Computed values

compound & case & method & remark & result \\
\hline
a-HfO$_2$ (6.7 OH/nm²) & reaction [C2H3O2]* + HfCpCl3 → Cl* + [C2H3O2]Hf(C5H5)Cl2* (HfCpCl3 = trichloro(cyclopentadienyl)hafnium) at a full inhibitor layer of acetic acid (bound by AcOH + OH* → C2H3O2* + H2O; 6.7 per nm²), less one molecule per cell,, simulation cell cross-section 1.19 nm² & HSE06-D3(BJ)//r2SCAN+rVV10 & not checked against measurements; an unconfirmed saddle; one patch of a glass that a learned potential made; other bonds change too & E$_{TS}$ − E(separated reactants) 0.05 eV; E$_{TS}$ − E$_{IS}$, with the adsorbed state as initial state (IS) 1.33 eV \\
clean Mo(110) surface & reaction Mo(CO)6 → Mo(CO)5* + CO* at a full inhibitor layer of butanethiol (bound by BuSH → C4H9S* + ½ H2; 5.9 per nm²), less one molecule per cell,, 1.54 nm² surface unit cell, gas-phase pressure of 10 Pa & transition-state theory on rev-vdW-DF2//r2SCAN+rVV10 & not checked against measurements; from a constrained structure, not a true saddle; the inhibitors move aside, over an unknown barrier; the top may be a constrained point on the way into the layer; the top of the way in, as none of the reaction's own was located; with estimated vibrations & Arrhenius E$_a$ of the reaction from the adsorbed state at 250 °C 1.71 eV; log10(k/s⁻¹) from the adsorbed state at 250 °C -4.4; decadic logarithm of the reverse reaction rate constant, k in s⁻¹, at 250 °C -11.7; log10 of the reaction probability at 250 °C -19.4 \\